DFT results

* orthorhombic La4Ge2SSe in No. 74, 62% unlike-species pairs, Imma ordering: HSE06 hybrid DFT (remark: doubtful: it includes the strain energy of another functional's geometry) formation enthalpy -1.7 eV atom⁻¹
* orthorhombic Mg2La3LuO8 in No. 38: LAK CBM effective mass 0.56 mₑ
* hexagonal ordered TiP0.5Sb0.5 in No. 194, +2% strain along [11-20], no Poisson relaxation: r2SCAN meta-GGA density of electronic states g(E) within roughly 0.2 eV on either side of the Fermi level 0.378 states/eV per atom, strain energy 3.960 meV atom⁻¹, σ_uniaxial (tensile > 0) 3.720 GPa
* monoclinic Sr2Mg2ZnCu3Si4 in No. 8: WC density of electronic states g(E) within roughly 0.4 eV on either side of the Fermi level 0.382 states/eV per atom
* orthorhombic Hf2MnNi2 in No. 71: DFT-LDA net magnetic moment μ 0.6 μ_B/atom
* BaLaPt in P4/nmm, on the lattice of BaCaPt: DFT (PBEsol) mean nearest-neighbour (NN) spacing 3.027 angstrom, ⟨d⟩ from the La site to its 4 NNs 2.937 angstrom
* tetragonal V5MoC4 in No. 83: SevenNet-l3i5 (machine-learned potential) volume per atom 10 A^3/atom
* triclinic C4H5N3O2 in No. 1, [010] axis strained uniaxially by -2%: rVV10 (remark: doubtful) CBM effective mass 2.41 mₑ
* trigonal Ag2NiSn in No. 156: DFT-LDA volume per atom 16 A^3/atom
* cubic Cu7Ni in No. 225: PET-OMat-S (machine-learned potential) polycrystalline shear modulus in the Voigt-Reuss-Hill approximation 55.58 GPa, polycrystalline Young's modulus (Hill) 148.6 GPa, highest Γ-point phonon frequency of the simulation cell 259.9 cm-1, Poisson's ratio (Hill) 0.337, polycrystalline longitudinal sound velocity 5.016 km s⁻¹, polycrystalline transverse sound velocity 2.486 km s⁻¹
* cubic HfPdCdAl in No. 216: HSE06 hybrid DFT formation enthalpy -0.4 eV atom⁻¹
* tetragonal ordered NaBr0.5I0.5 in No. 123: r2SCAN meta-GGA volume per atom 30 A^3/atom
* GaAlPSb in P3m1: r²SCAN+D3(BJ) formation enthalpy -0.3 eV atom⁻¹
* trigonal Ti3MoCu2 in No. 164: PET-OMat-S (machine-learned potential) elastic tensor component C44 29.53 GPa, Poisson's ratio (Hill) 0.386, polycrystalline longitudinal sound velocity 5.189 km s⁻¹, polycrystalline transverse sound velocity 2.238 km s⁻¹, θD from elastic constants 306.0 K
* orthorhombic ordered Ge0.5Si0.5O2 in No. 20, +1.5% biaxial strain parallel to (010): DFT (PBEsol) lattice parameter along the a axis 7.182 angstrom, b-axis length 7.052 angstrom, c-axis lattice parameter 7.119 angstrom, density ρ 3.035 g/cm3, mean nearest-neighbour (NN) spacing 1.649 angstrom, shortest O–X distance (X in the first shell) 1.630 angstrom
* cubic Pt7Al in No. 225, external pressure of 4 GPa: DFT-LDA (remark: doubtful) density of electronic states g(E) within roughly 0.2 eV on either side of the Fermi level 1.023 states/eV per atom